Calculated properties

- H interstitial in amorphous Ga-Sn-Zn-O (Ga:Sn:Zn = 1:2:4): r²SCAN (remark: a learned potential made the glass; not checked against measurements; leaves out levels buried in the valence band) site standard deviation of the occupied KS defect level for hydroxyl plus two trapped electrons at charge -1 0.19 eV
- interstitial H in amorphous Al-Sn-Zn oxide (Al:Sn:Zn = 1:2:4): HSE06 (remark: a learned potential made the glass; not checked against measurements; leaves out levels buried in the valence band; some of its traps are shallow in r2SCAN, and may ionise in a larger cell) site standard deviation of the occupied KS defect level for hydroxyl plus two trapped electrons at charge -1 0.51 eV
- V_O in a-In-Ta-O (In:Ta = 5:1): HISS (remark: a learned potential made the glass; leaves out levels buried in the valence band; some of its traps are shallow in r2SCAN, and may ionise in a larger cell) site-to-site spread (SD) of the occupied defect Kohn-Sham eigenvalue, charge state 0 0.60 eV
- missing oxygen atom in amorphous In-Sn-Zn oxide with In, Sn and Zn in the atomic ratio 3:1:2: r²SCAN (remark: a learned potential made the glass; probably too shallow; leaves out levels buried in the valence band; some of its traps are shallow in r2SCAN, and may ionise in a larger cell) site-to-site spread (SD) of the occupied defect Kohn-Sham eigenvalue, charge state 0 0.30 eV